compound & space group & case & method & result \\
\hline
zinc-blende beryllium selenide & F-43m & -0.5% biaxial strain in the (001) plane & DFT (PBEsol) & energy relative to the unstrained cell 0.413 meV/atom; mean in-plane stress, positive in tension -0.715 GPa \\
MgZn3S3Se & Amm2 & -3% biaxial strain in the (001) plane, other dimensions held & r2SCAN meta-GGA & energy relative to the unstrained cell 19.12 meV/atom; mean in-plane stress, positive in tension -5.154 GPa \\
MgZnO$_2$ (magnesium zinc oxide) & R3m & -4.5% uniaxial strain along [11-20], other dimensions held & PET-OMat-S+D3(BJ) (machine-learned potential) & energy relative to the unstrained cell 16.22 meV/atom; uniaxial stress, positive in tension -9.854 GPa \\
Bi$_{12}$SnO$_{20}$ (bismuth tin oxide) & I23 & -3.6% uniaxial strain along [111], other dimensions held & DFT (PBEsol) & energy relative to the unstrained cell 6.469 meV/atom; uniaxial stress, positive in tension -3.690 GPa \\
WMoS$_4$ (tungsten molybdenum sulfide) & P-6m2 & +1.5% biaxial strain in the (0001) plane & vdW-DF-cx & energy relative to the unstrained cell 6.702 meV/atom; mean in-plane stress, positive in tension 4.154 GPa \\
Zn$_2$Mg$_2$S$_3$Te & Amm2 & -1.2% uniaxial strain along [010] & r2SCAN meta-GGA & energy relative to the unstrained cell 0.733 meV/atom; uniaxial stress, positive in tension -0.845 GPa \\
silver aluminum sulfide & P3m1 & -3% biaxial strain in the (0001) plane & WC & energy relative to the unstrained cell 16.57 meV/atom; mean in-plane stress, positive in tension -5.178 GPa \\
cubic ceria & - & +2% biaxial strain in the (001) plane & PET-OMat-S+D3(BJ) (machine-learned potential) & energy relative to the unstrained cell 12.35 meV/atom; mean in-plane stress, positive in tension 7.244 GPa \\
cubic indium nitride & - & +2.4% uniaxial strain along [111] & r2SCAN meta-GGA & energy relative to the unstrained cell 5.763 meV/atom; uniaxial stress, positive in tension 5.137 GPa \\
Ca$_3$SeC$_3$ & P-6m2 & -2.25% uniaxial strain along [0001] & r2SCAN meta-GGA & energy relative to the unstrained cell 3.994 meV/atom; uniaxial stress, positive in tension -2.998 GPa \\
Hg$_3$Zn$_2$Te$_5$ (mercury zinc telluride) & I-4m2 & +2.4% uniaxial strain along [001], other dimensions held & PET-OMAD-S+D3(BJ) (machine-learned potential) & energy relative to the unstrained cell 3.305 meV/atom; uniaxial stress, positive in tension 1.413 GPa \\
SrTa2O6 & C2/m & +2.4% shear strain between [100] and [010] & Hartree-Fock & energy relative to the unstrained cell 1.529 meV/atom; shear stress 1.354 GPa \\
alpha-Zn2V2O7 & C2/c & +2% biaxial strain in the (001) plane & DFT (PBEsol) & energy relative to the unstrained cell 3.184 meV/atom; mean in-plane stress, positive in tension 1.955 GPa \\
Zr-Ti-Sn compound Zr$_5$TiSn$_2$ & I4/mmm & +1.5% shear strain between [001] and [110] & PET-OMat-S (machine-learned potential) & energy relative to the unstrained cell 0.910 meV/atom; shear stress 0.883 GPa \\
bixbyite indium oxide & - & +1.5% biaxial strain in the (111) plane & PET-MAD-S 1.6+D3(BJ) (machine-learned potential) & energy relative to the unstrained cell 4.650 meV/atom; mean in-plane stress, positive in tension 3.746 GPa \\
In2Si2O7 & C2/m & +1% uniaxial strain along [001] & DFT (PBEsol) & energy relative to the unstrained cell 0.541 meV/atom; uniaxial stress, positive in tension 1.455 GPa \\
Sc$_3$AlN$_4$ (scandium aluminum nitride) & C2/m & +1.5% biaxial strain in the (001) plane & r2SCAN meta-GGA & energy relative to the unstrained cell 6.477 meV/atom; mean in-plane stress, positive in tension 6.529 GPa \\
Cd$_3$MgS$_2$Se$_2$ & R3m & +1% biaxial strain in the (0001) plane & DFT-LDA & energy relative to the unstrained cell 1.607 meV/atom; mean in-plane stress, positive in tension 1.298 GPa \\
CsRb$_2$KS$_2$ (cesium rubidium potassium sulfide) & P-4m2 & +2.4% uniaxial strain along [100] & PET-OMat-S+D3(BJ) (machine-learned potential) & energy relative to the unstrained cell 1.213 meV/atom; uniaxial stress, positive in tension 0.417 GPa \\
SrCaS$_2$ (strontium calcium sulfide) & P4/mmm & +1.5% biaxial strain in the (001) plane & DFT (PBEsol) & energy relative to the unstrained cell 4.240 meV/atom; mean in-plane stress, positive in tension 1.972 GPa \\
molybdenum dinitride & P-6m2 & +2.25% biaxial strain in the (0001) plane & DFT-LDA & energy relative to the unstrained cell 18.67 meV/atom; mean in-plane stress, positive in tension 14.31 GPa \\
Al$_3$AgAs$_2$Te$_2$ & P-4m2 & -0.8% biaxial strain in the (100) plane & PET-OMAD-S (machine-learned potential) & energy relative to the unstrained cell 1.082 meV/atom; mean in-plane stress, positive in tension -0.826 GPa \\
SnSi$_2$ (tin silicide) & I-4m2 & -2% biaxial strain in the (001) plane & r2SCAN meta-GGA & energy relative to the unstrained cell 8.394 meV/atom; mean in-plane stress, positive in tension -2.805 GPa \\
CuHg$_2$InSe$_4$ (copper mercury indium selenide) & I-4 & +0.5% biaxial strain in the (001) plane & DFT (PBEsol) & energy relative to the unstrained cell 0.192 meV/atom; mean in-plane stress, positive in tension 0.237 GPa \\
magnesium orthovanadate & Cmce & +1% biaxial strain in the (001) plane, other dimensions held & DFT (PBEsol) & energy relative to the unstrained cell 1.796 meV/atom; mean in-plane stress, positive in tension 2.542 GPa \\
CsAg$_2$RhF$_6$ (cesium silver rhodium fluoride) & R-3 & +1.6% uniaxial strain along [11-20], other dimensions held & rev-vdW-DF2 & energy relative to the unstrained cell 1.084 meV/atom; uniaxial stress, positive in tension 1.128 GPa \\
GaBP$_2$ & R3m & +3% uniaxial strain along [1-100] & PET-MAD-S 1.6+D3(BJ) (machine-learned potential) & energy relative to the unstrained cell 7.931 meV/atom; uniaxial stress, positive in tension 5.376 GPa \\
cubic calcium hexafluorozirconate & - & +2.4% biaxial strain in the (001) plane & r2SCAN meta-GGA & energy relative to the unstrained cell 10.62 meV/atom; mean in-plane stress, positive in tension 3.361 GPa \\
InCuZnMgS$_4$ & I-4 & +6.75% shear strain between [001] and [110] & MACE-MPA-0 (machine-learned potential) & energy relative to the unstrained cell 11.10 meV/atom; shear stress 2.416 GPa \\
Ta-Ni compound TaNi$_5$ & Cmmm & -2.25% biaxial strain in the (001) plane, other dimensions held & EAM (force field) & energy relative to the unstrained cell 17.20 meV/atom; mean in-plane stress, positive in tension -11.12 GPa \\
trigonal CsNaSeF₆ & P312 & -2% biaxial strain in the (0001) plane & DFT-LDA & energy relative to the unstrained cell 2.003 meV/atom; mean in-plane stress, positive in tension -0.842 GPa \\
GaIn$_3$Se$_2$S$_2$ & R3m & +2% biaxial strain in the (0001) plane & r2SCAN+D3(BJ) & energy relative to the unstrained cell 6.404 meV/atom; mean in-plane stress, positive in tension 1.870 GPa \\